When RbCdInCl6 (P312) is calculated with PBEsol, the incompressibility is 16 GPa.
When Pt5Ag3 (Cmmm) is calculated with MACE-MPA-0 (machine-learned potential), the incompressibility is 160 GPa.
When BaAg2InSn (#44) is calculated with PET-MAD-S 1.6 (machine-learned potential), the incompressibility is 47 GPa.
When Sc3In2Ga2N7 (#160) is calculated with PET-MAD-S 1.6 (machine-learned potential), the incompressibility is 214 GPa.
We ran r2SCAN on GdScO3 (Pnma) and found that its incompressibility is 177 GPa.
We ran PBEsol on NbMoN2 (#162) and found that its incompressibility is 355 GPa.
We ran PBEsol on RuZn4Cd2 (#139) and found that its incompressibility is 108 GPa.
We ran PBEsol on Zr2PtNi2 (#127) and found that its incompressibility is 183 GPa.
We ran MACE-MPA-0 (machine-learned potential) on La8CoPd3 (R-3m) (remark: doubtful: it relaxed to a cell whose proportions differ from the given one's by over 8%) and found that its incompressibility is 30 GPa.
When SrLa4Te5 (#139) is calculated with PBEsol, the incompressibility is 56 GPa.
We ran PBEsol on Au3Cu2Ge (P4/mmm) and found that its incompressibility is 142 GPa.
When VMoSi4 (#67) is calculated with HSE06, the incompressibility is 212 GPa.